Simulation summary

Within DFT (r2SCAN), the Pd₂Al (101) surface (Pnma, no. 62) is found to have a γ_surf of 1.71 J/m².
Ti₃BiTe (P4/nmm, no. 129) was studied in DFT (r2SCAN), where its atomic volume equals 23.4 Å^3/atom.
Within DFT (r2SCAN), SmOF (R-3m) (remark: 4f moments left out) is found to have a net magnetic moment μ of 0.00 μB per atom.
Au₂HgIn₂Sn (R3m, no. 160) was studied in linear response in r2SCAN, where its total EPC strength equals 0.59.
Cd4TeS3 (P-43m) was studied in DFT (r2SCAN), where its r2SCAN electronic dielectric constant equals 6.11.
Within Meep, on r2SCAN with the gap of HSE06, BaBi2Nb2O9 (I4/mmm) is found to have a metalens zone efficiency at 532 nm of 54.3 %.
Within DFT (r2SCAN), aluminium tetraoxycarbide (Cmc2₁, no. 36) is found to have a net magnetic moment μ of 0.00 μB per atom.
LiSb₂Te₄ (R-3m, no. 166) was studied in G0W0 from r2SCAN, where its G0W0 electron lifetime at 2 eV equals 11.5 fs, its inelastic mean free path (IMFP) of 2 eV electrons from G₀W₀ equals 4.4 nm, its inelastic mean free path (IMFP) of 5 eV electrons from G₀W₀ equals 2.76 nm, its G0W0 quasiparticle lifetime of holes 2 eV below the Fermi level equals 3.2 fs and its hot-hole inelastic mean free path λh at 2 eV from one-shot GW equals 1.7 nm.
Within DFT (r2SCAN), the (0001) surface of InGeTe3 (P-31m) is found to have an ionisation energy of 5.53 eV.
Within DFT (r2SCAN), Dy3CuO (Cmcm) is found to have an E_form of -1.39 eV/atom.
Within hybrid DFT (HSE06), YCrTeO₆ (P-31c, no. 163) is found to have a calculated bandgap of 4.48 eV.
Ba3Au4Sn4 (Immm) was studied in DFT (r2SCAN), where its E_form equals -0.72 eV/atom.
CaLaMgTaO₆ (Pc, no. 7) was studied in hybrid DFT (HSE06), where its E_form equals -3.22 eV/atom.
the eta′-Cu₆Sn₅ (31-4) surface was studied in DFT (r2SCAN), where its γ_surf equals 0.86 J/m².
Within DFT (r2SCAN), LaCF (C2/m, no. 12) is found to have an atomic volume of 16.6 Å^3/atom.
Within Meep, on r2SCAN, Mg₂Ga (P-62c, no. 190) is found to have a wire-grid polarizer extinction ratio at 365 nm of 28.7 dB and a wire-grid polarizer transmittance at 365 nm of 81 %.